Simulation summary

- amorphous SiO2 presenting 1.4 free OH per nm², reaction Si(OCH3)2* + CH3OH(g) → Si(OCH3)3* + H* (on O) at a top Si atom (originally bonded to 4 O), surface unit cell of 1.45 nm²: ωB97M-V//r2SCAN+rVV10 (remark: not checked against measurements; a state may be metastable; another Si also takes a fifth neighbour, which the equation doesn't show; one patch of a glass that a learned potential made; the site is in a strained three-membered ring; the surface is metastable, as it has a lower form) ligand uptake energy (negative = exothermic) -0.93 eV
- amorphous Ga2O3 (a-Ga2O3), O atom (neighbours Ga at 1.84 Å (which has 4 O), Ga at 1.96 Å (4 O), Ga at 2.08 Å (6 O); 2.44 Å from the defect) at interstitial H (charge -1; as H on metal; nearest metals Ga at 1.6 Å, Ga at 1.9 Å, Ga at 2.9 Å, Ga at 3.0 Å and Ga at 3.4 Å): HSE06 on r2SCAN geometries (remark: such values missed their lab check; a learned potential made the glass; usually not the lowest form at this charge; includes a lasting rearrangement of the glass; the sign means little, as η is near 1) C_Q (e²qQ/h) of ¹⁷O 4.32 MHz, EFG tensor asymmetry 0.88
- gas-phase reaction Sn(NH2)Cl + NH3 → Sn(NH2)2 + HCl: collision-limit rate theory on r2SCAN-D4//ωB97X-D3(BJ) (remark: the same calculation in ωB97M-V missed its lab check on rates; no saddle was found, and the real rate may be far lower) log10 of an upper limit on the rate constant (cm³ molecule⁻¹ s⁻¹) at 100 °C in the high-pressure limit -24.2, log10 of an upper limit on the rate constant (cm³ molecule⁻¹ s⁻¹) at 200 °C in the high-pressure limit -21.0, log10 of an upper limit on the rate constant (cm³ molecule⁻¹ s⁻¹) at 300 °C in the high-pressure limit -19.0, log10 of an upper limit on the rate constant (cm³ molecule⁻¹ s⁻¹) at 400 °C in the high-pressure limit -17.5
- gaseous Sb(NHMe)3, name: tris(methylamido)antimony: binary-encounter-Bethe (BEB) theory on G0W0 levels//ωB97X-D3(BJ) (remark: not checked against measurements) total electron impact ionisation cross-section at 10 eV 0.649 Å², total electron impact ionisation cross-section at 12 eV 1.89 Å², total electron impact ionisation cross-section at 15 eV 4.26 Å², total electron impact ionisation cross-section at 20 eV 9.21 Å², total electron impact ionisation cross-section at 30 eV 16.1 Å², total electron impact ionisation cross-section at 50 eV 21.5 Å²
- amorphous indium gallium oxide with an atomic In:Ga ratio of 1:1, O atom (bonded to 3 In; to 4 In without the defect; 2.40 Å from the defect) at an O vacancy holding one H (charge +1; as H on metal; the missing O was bonded to 3 In and 1 Ga; nearest metals In at 2.5 Å, In at 2.5 Å, In at 2.7 Å, Ga at 2.7 Å and In at 3.0 Å): r²SCAN (remark: not checked against measurements; a learned potential made the glass; includes a lasting rearrangement of the glass; without the cell's charged background, about 0.2 eV higher per unit of positive charge; with the core hole its sign may differ) ΔEB(O 1s, initial state) with respect to the pristine-film O average -0.37 eV, O 1s binding energy shift without final-state effects, relative to the same atom in the absence of the defect -0.54 eV
- clean diamond(001)-2×1, neutral Ge atom on C's site, 1.01 nm² cell: r2SCAN+rVV10 (remark: includes a rearrangement of the surface) top-layer Ge Bader charge 0.83 e, Bader charge of the Ge atom (in the third atomic layer (under a dimer row)) 1.78 e
- wurtzite AlN (P63mc), Ca on Al's site next to Zr on Al's site, charge +1, spin 1/2, about C1 symmetry, nucleus: Zr with 4 N at 1.99 to 2.07 Å, part of the defect, 4.73 Å from the atom with the most spin: PBEsol on HSE06 geometries (remark: the isotropic part lacks core polarization) ⁹¹Zr dipolar hyperfine term T (A∥ = a_iso + 2T) -0.06 MHz
- Ti(OiPr)4 adsorbed on bare In0.5Ga0.5As(110), molecularly adsorbed at 0.51 per nm²: ωB97M-V//r2SCAN+rVV10 (remark: the same calculation in r2SCAN+rVV10 missed its lab check; the alloy is an ordered stand-in) adsorption energy (negative if bound) -1.98 eV
- N monomer on Pt(100): r2SCAN+rVV10 nearest Pt neighbor distance at the minimum-energy binding site 1.90 Å, height h at the preferred adsorption site, above the top atom of the clean surface 0.99 Å, Bader charge at the most stable site -0.64 e, adatom local spin magnetic moment, magnitude, by Hirshfeld analysis at the energetically most favorable site 0.00 μB
- antipolar orthorhombic (Pbca) ZrO2 with Si on 3.12% of the cation sites and Ce on 3.12% of the cation sites, stress-free, one quasi-random Zr30SiCeO64 cell: r²SCAN (remark: not checked against measurements) relative energy with respect to the ferroelectric Pca2_1 phase 6.8 meV per formula unit
- amorphous SiOCN with 11 at.% H (Si40O40N18C10H14 model), reaction Si-C + HBr → Si-Br + H-C of one molecule with one Si-C bond, one 1.98 Å bond taken as a low-TS, low-product site, its attacked Si bound to 2 O, 1 N and 1 C and its leaving C bound to 2 H and 2 Si at 97°, 109° and 140° to the bond: PBE0-D3(BJ) on r2SCAN+rVV10 geometries (remark: the glass is a bond-switching model) computed Γ-point band gap of the cell before the molecule is introduced 6.46 eV, computed Γ-point band gap of the supercell in the pre-reaction complex 6.47 eV, computed Eg (Γ point, TS) 4.85 eV, computed Eg(Γ) of the product cell 6.55 eV
- amorphous gallium zinc oxide with an atomic Ga:Zn ratio of 1:2, O atom (of those within 4 Å) whose 1s level changes most at an O vacancy (charge 0): r2SCAN with a full core hole (remark: such values missed their lab check; a learned potential made the glass; some sites include a lasting rearrangement of the glass) change in centroid energy of an atom's O K-edge absorption on introducing the defect, average of 28 sites 0.00 eV, defect-induced shift of the O K-edge XAS centroid for the same atom (lowest of 28 sites) -0.34 eV, O K-edge XAS center-of-mass shift relative to the same atom with no defect (top of the range over 28 sites) 0.45 eV, 1σ scatter of the O K-edge XAS center-of-gravity shift over 28 sites 0.17 eV, change in centroid energy of an atom's O K-edge absorption on introducing the defect, averaged over the 6 sites with a first coordination shell of 2 Ga and 1 Zn -0.03 eV, change in centroid energy of an atom's O K-edge absorption on introducing the defect, averaged over the 5 sites with a first coordination shell of 1 Ga and 2 Zn 0.15 eV
- polar orthorhombic (Pca21) HfO2 with La on 6.25% of the cation sites and compensating vacancies on 1.56% of the O sites, (001) film at -1% biaxial strain, one quasi-random Hf30La2O63 cell, uniform polarization reversal with the polar and spacer layers swapping roles: r2SCAN+rVV10 transition-state volume per cation 33.33 Å3, computed bandgap energy (at the transition state) 4.20 eV
- ruthenium at a Σ = 19 (331)[1-10] symmetrical tilt boundary in an fcc copper bicrystal, Cu substitutional site, 3.5 Å off the boundary plane, 1 solute/1.11 nm²: r²SCAN (remark: this method missed its lab check) energy of the segregated solute minus that of the solute on a substitutional site in bulk Cu 0.12 eV
- H/Si(111) (initially one H atop each surface Si) with 1.7 × 10¹⁴ cm⁻² of added HF, recoil ejection of Si(SiH)F2 from the surface, 24.88 eV of recoil energy imparted along the outward normal to the entire Si(SiH)F2 moiety, attached via 3 Si–Si bonds with its Si lying 2.98 Å beneath the topmost atom, 1.15 nm² simulation cell, 0 K, single run: r2SCAN molecular dynamics largest displacement of any substrate atom when the SiF2(SiH) fragment breaks free of the surface 0.43 Å
- surface-fluorinated monoclinic HfO2(001) bearing 7.6 bridging fluorine atoms per square nanometer, Si atom (bonded to 3 C and Cl) of intact adsorbed SiMe3Cl, surface coverage 0.95 nm⁻²: r2SCAN+rVV10 (remark: one of several forms of this termination; the surface is metastable, as it has a lower form; at best metastable, as a reacted form is lower) min. Si-C bond distance 1.85 Å, longest Si-C bond distance 1.86 Å, length of the Si–Cl bond 2.14 Å, z coordinate relative to the highest non-hydrogen atom of the slab without adsorbate 2.9 Å
- monoclinic HfO2(010) slab contacted on both sides by TiN(001), with a surplus of 7.5 O atoms nm⁻², Hf atom (bonded to 6 O at 1.94 to 2.23 Å; 2.9 Å from the defect's centre; 3.0 Å into the monoclinic HfO2(010) from the electrode's outer plane) at H on O's site (2.0 Å into the monoclinic HfO2(010) from the electrode's outer plane) in a stack: r2SCAN ΔSCF (remark: atoms' shifts narrowly missed their lab check; one small model of the interface; includes a wider rearrangement of the stack; atoms move off their sites; the oxide's binding energies are probably too high) Hf 4f binding energy relative to gas-phase HfF4 (solid referenced to the Fermi level, gas to the vacuum level) -8.90 eV
- CH3OH(ads) → CH2OH(ads) + H(ads) on Mo(321) at a N(CH3)2 precoverage of 3.6 nm⁻², 1.11 nm² surface supercell: optB88-vdW//rev-vdW-DF2 (remark: not checked against measurements) ΔE of reaction with adsorbates at infinite separation -0.11 eV
- H_fcc/Ru(0001) at θ_H = 1, C atom (in CH4, which has no bond to the surface; bonded to 4 H) of reacted AlMe2(OiPr) (split into C4H10AlO (on Ru) and CH4 (with H from the slab, with no bond to the surface)), surface coverage 0.99 nm⁻²: PBEsol ΔSCF on r2SCAN+rVV10 geometries (remark: not checked against measurements; other products may be lower; the hole is probably overscreened in this small cell) C 1s CLS (reference: C bonded to 3 H and Al in gas-phase Al(CH3)2(OiPr), work function φ of the adsorbate-free surface added) -0.15 eV
- a-InGaZnO4 with OH coverage of 6.9 nm⁻², surface O atom (bonded to 2 Zn, and to Zr of the adsorbate; accepting an H bond from O; 1.7 Å below the adsorbate-free surface's top heavy atom) beside the adsorbed product of the step O-H* + O-Zr(NMe2)3* → (O)2Zr(NMe2)2* + HNMe2 (earlier: Zr(NMe2)4 binds at O-H and loses NMe2 as HNMe2), surface coverage 0.86 nm⁻²: r2SCAN+rVV10 (remark: one small patch, and a learned potential made the glass; the surface is metastable, as it has a lower form; the product may have lower forms) min. O-Zn bond distance 1.97 Å, longest O-Zn bond distance 1.99 Å, substrate–adsorbate bond distance d(O–Zr) 2.05 Å, r(H···A) as hydrogen-bond acceptor from O–H 2.05 Å
- 4H-silicon carbide, defect pair of Al replacing Si and Cl replacing C (Al_Si–Cl_C), most stable geometry for each charge state: DD-r2SCAN (remark: not checked against measurements) lowest principal elastic dipole moment at charge +2 and EF = Ev (positive sign: defect expands the lattice) 7.2 eV, elastic dipole tensor, middle principal component, q = +2, EF at VBM, positive if the defect expands the lattice 23.7 eV, largest eigenvalue of the defect force-dipole tensor at charge +2, with the Fermi level at the valence band edge (positive when the defect expands the lattice) 23.7 eV
- gaseous YH, name: yttrium monohydride: binary-encounter-Bethe (BEB) theory on G0W0 levels//ωB97X-D3(BJ) (remark: not checked against measurements) peak electron-impact total ionization cross section (TICS) 7.80 Å², electron energy E_max at peak ionization cross section 40 eV
- niobium monocarbide (Fm-3m), Ir replacing Nb (Ir_Nb), chemical-potential range limited by precipitation of the pure elements or by vacancies forming spontaneously, without other compounds as competing phases: optB86b-vdW on r2SCAN geometries (remark: not checked against measurements) dissolution energy of Ir from bulk Ir (Nb-rich) 2.94 eV, dissolution energy of Ir from bulk Ir (C-rich) 2.81 eV
- gaseous Pt(OH)(Me-amd)⁺, doublet, cation of: (N,N'-dimethylacetamidinato)(hydroxo)platinum: ωB97X-D3(BJ) zero point energy (ZPE) 3.948 eV